* BiMnO3 in Pnma: r2SCAN volume per atom 11.9 A^3/atom
* CuI3 in P-1, neutral I vacancy (site 2 of 3), 32-atom cell, Cu-rich: r2SCAN E_form 0.21 eV